- rhombohedral MgCN2 (R-3m, No. 166), +0.5% biaxial strain parallel to (11-20): mBEEF atomic volume 11 Å^3/atom
- cubic CuRuHfSc (F-43m, No. 216): HSE atomic volume 17 Å^3/atom
- beta1-Cu3Al (Fm-3m): GGA-PBEsol atomic volume 12 Å^3/atom
- Sc6Bi3TeSe2 (C2/m): r2SCAN+D3(BJ)-ATM+SOC atomic volume 24 Å^3/atom